Computed values

Task: estimate the B2GP-PLYP-D3(BJ)//ωB97X-D3(BJ) result for gaseous LaH3 (name: lanthanum trihydride) (remark: not checked against measurements).
Answer: vertical ionization energy 8.99 eV, adiabatic ionization energy (the cation is rearranged) 6.43 eV, vertical electron affinity 0.72 eV, adiabatic electron affinity 0.81 eV and anion vertical detachment energy 0.88 eV

Task: estimate the PBE0-D3(BJ)//ωB97X-D3(BJ) result for gaseous AlMe(OiPr) (name: isopropoxo(methyl)aluminium) (remark: not checked against measurements).
Answer: vertical ionization energy 7.26 eV, adiabatic ionization energy 6.34 eV, vertical electron affinity 0.72 eV, adiabatic electron affinity 1.04 eV and anion vertical detachment energy 1.29 eV

Task: estimate the CCSD(T)//ωB97X-D3(BJ) result for gaseous YCl2(OEt) (name: dichloro(ethoxo)yttrium) (remark: not checked against measurements).
Answer: vertical ionization energy 10.58 eV, adiabatic ionization energy 9.75 eV, vertical electron affinity 0.93 eV, adiabatic electron affinity 1.13 eV and anion vertical detachment energy 1.33 eV

Q: What does PBE0-D3(BJ)//ωB97X-D3(BJ) give for gaseous MoMeCl5 (name: pentachloro(methyl)molybdenum) (remark: not checked against measurements)?
A: The vertical ionization energy is 9.69 eV, the adiabatic ionization energy (the cation is rearranged) is 6.75 eV, the vertical electron affinity is 3.90 eV, the adiabatic electron affinity is 4.19 eV and the anion vertical detachment energy is 4.31 eV.

Q: What does CCSD(T)//ωB97X-D3(BJ) give for gaseous SnH2Ph (name: dihydrido(phenyl)tin) (remark: not checked against measurements)?
A: The vertical ionization energy is 7.51 eV, the adiabatic ionization energy is 6.78 eV, the vertical electron affinity is 1.43 eV, the adiabatic electron affinity is 2.04 eV and the anion vertical detachment energy is 2.52 eV.

Task: estimate the PBE0-D3(BJ)//ωB97X-D3(BJ) result for gaseous WBr2 (name: tungsten dibromide) (remark: not checked against measurements).
Answer: vertical ionization energy 8.08 eV, adiabatic ionization energy 7.86 eV and vertical electron affinity 1.64 eV

Q: What does CCSD(T)//ωB97X-D3(BJ) give for gaseous TiCl2Br2 (name: dibromodichlorotitanium)?
A: The vertical ionization energy is 10.87 eV.

Q: What does r²SCAN-D4//ωB97X-D3(BJ) give for gaseous Fe(CO) (name: carbonyliron) (remark: not checked against measurements; a ground state's spin is unsure; the neutral has a lower form)?
A: The vertical ionization energy is 6.99 eV, the vertical electron affinity is 0.74 eV and the adiabatic electron affinity is 0.89 eV.

Task: estimate the r²SCAN-D4//ωB97X-D3(BJ) result for gaseous OsO2F (name: fluorodioxoosmium) (remark: not checked against measurements).
Answer: vertical ionization energy 10.30 eV, adiabatic ionization energy 10.15 eV, vertical electron affinity 2.04 eV, adiabatic electron affinity 2.29 eV and anion vertical detachment energy 2.57 eV

Q: What does CCSD(T)//ωB97X-D3(BJ) give for gaseous ZrCl (name: zirconium monochloride) (remark: a ground state's spin is unsure)?
A: The vertical ionization energy is 6.61 eV.

Q: What does ωB97M-V//ωB97X-D3(BJ) give for gaseous AlMe(OSiH3) (name: methyl(siloxo)aluminium) (remark: not checked against measurements)?
A: The vertical ionization energy is 7.36 eV, the adiabatic ionization energy is 6.41 eV, the vertical electron affinity is 0.99 eV, the adiabatic electron affinity is 1.32 eV and the anion vertical detachment energy is 1.67 eV.

Q: What does PBE0-D3(BJ)//ωB97X-D3(BJ) give for gaseous MnBr(CO) (name: bromo(carbonyl)manganese) (remark: not checked against measurements)?
A: The vertical ionization energy is 7.69 eV, the adiabatic ionization energy is 7.23 eV and the vertical electron affinity is 1.00 eV.

Q: What does PBE0-D3(BJ)//ωB97X-D3(BJ) give for gaseous GeF4(NMe3) (name: tetrafluoro(trimethylamine)germanium) (remark: not checked against measurements)?
A: The vertical ionization energy is 11.23 eV, the adiabatic ionization energy (the cation is in loosely held pieces) is 8.32 eV, the adiabatic electron affinity is 0.76 eV and the anion vertical detachment energy is 2.70 eV.

Task: estimate the ωB97M-V//ωB97X-D3(BJ) result for gaseous SF5Cl (name: chloropentafluorosulfur) (remark: not checked against measurements).
Answer: vertical ionization energy 12.73 eV, vertical electron affinity 0.74 eV and anion vertical detachment energy 4.38 eV

Task: estimate the r²SCAN-D4//ωB97X-D3(BJ) result for gaseous Co(C2Me2)(CO)(NO) (name: (2-butyne)(carbonyl)(nitrosyl)cobalt) (remark: not checked against measurements).
Answer: vertical ionization energy 7.44 eV and adiabatic ionization energy 7.68 eV

Q: What does r²SCAN-D4//ωB97X-D3(BJ) give for gaseous GeCl2(NH2) (name: amidodichlorogermanium) (remark: not checked against measurements)?
A: The vertical ionization energy is 8.75 eV, the adiabatic ionization energy is 7.81 eV, the vertical electron affinity is 1.92 eV, the adiabatic electron affinity is 2.94 eV and the anion vertical detachment energy is 3.80 eV.

Q: What does r²SCAN-D4//ωB97X-D3(BJ) give for gaseous InFBr2 (name: dibromofluoroindium) (remark: not checked against measurements)?
A: The vertical ionization energy is 10.66 eV, the adiabatic ionization energy is 10.43 eV, the vertical electron affinity is 1.31 eV, the adiabatic electron affinity is 2.53 eV and the anion vertical detachment energy is 3.40 eV.

Task: estimate the CCSD(T)//ωB97X-D3(BJ) result for gaseous TaOCl3 (name: trichlorooxotantalum) (remark: not checked against measurements).
Answer: vertical ionization energy 12.09 eV, adiabatic ionization energy 11.57 eV, vertical electron affinity 1.12 eV, adiabatic electron affinity 1.56 eV and anion vertical detachment energy 2.10 eV

Q: What does B2GP-PLYP-D3(BJ)//ωB97X-D3(BJ) give for gaseous BFI2 (name: fluorodiiodoborane)?
A: The vertical ionization energy is 9.58 eV.

Task: estimate the r²SCAN-D4//ωB97X-D3(BJ) result for gaseous GeHFCl2 (name: dichlorofluorogermane) (remark: this method's mean absolute error is over its lab check's limit).
Answer: vertical ionization energy 11.64 eV

Task: estimate the r²SCAN-D4//ωB97X-D3(BJ) result for gaseous ZnMe(OEt) (name: ethoxo(methyl)zinc) (remark: not checked against measurements).
Answer: vertical ionization energy 9.04 eV and adiabatic ionization energy 8.71 eV

Q: What does CCSD(T)//ωB97X-D3(BJ) give for gaseous W(CO)(NO) (name: carbonyl(nitrosyl)tungsten) (remark: not checked against measurements; spin-contaminated)?
A: The vertical ionization energy is 7.60 eV, the vertical electron affinity is 1.99 eV, the adiabatic electron affinity is 2.07 eV and the anion vertical detachment energy is 2.07 eV.

Task: estimate the r²SCAN-D4//ωB97X-D3(BJ) result for gaseous InMe(nPr) (name: methyl(propyl)indium) (remark: not checked against measurements).
Answer: vertical ionization energy 6.65 eV, adiabatic ionization energy 5.72 eV, vertical electron affinity 0.71 eV, adiabatic electron affinity 1.17 eV and anion vertical detachment energy 1.35 eV

Task: estimate the ωB97M-V//ωB97X-D3(BJ) result for gaseous GaH2(PH3) (name: dihydrido(phosphine)gallium) (remark: not checked against measurements).
Answer: vertical ionization energy 6.69 eV, adiabatic ionization energy 5.88 eV, vertical electron affinity 0.45 eV, adiabatic electron affinity 1.00 eV and anion vertical detachment energy 1.34 eV